First-principles data

| Crystal | Space group | Functional | Lowest optical-branch frequency at the BZ center (negative for an imaginary mode) [cm⁻¹] |
|---|---|---|---|
| Nb<sub>2</sub>CPb | P6<sub>3</sub>/mmc, hexagonal | PET-OMat-S (machine-learned potential) | 52.34 |